With CCSD(T)//ωB97X-D3(BJ), we obtain for the gas-phase dissociative ionization e⁻ + TiH2F → TiHF + H⁺ + 2 e⁻ (remark: not checked against measurements) a thermochemical threshold energy at 0 K of 16.39 eV.

Calculations on the gas-phase dissociative electron attachment e⁻ + Hf(tBu)(OMe)3 → Hf(OMe)3⁻ + tBu with ωB97M-V//ωB97X-D3(BJ) (remark: not checked against measurements) yield a thermochemical threshold energy at 0 K of 2.61 eV.

With B2GP-PLYP-D3(BJ)//ωB97X-D3(BJ), we obtain for the electron-induced dipolar dissociation of gaseous SnH(NH2)2 into H⁻ and Sn(NH2)2⁺ (remark: not checked against measurements) a thermochemical threshold energy at 0 K of 8.85 eV.

With ωB97M-V//ωB97X-D3(BJ), we obtain for the gas-phase dissociative electron attachment e⁻ + SnMe3(O2CH) → SnMe2(O2CH) + CH3⁻ (remark: not checked against measurements) a thermochemical threshold energy at 0 K of 2.94 eV.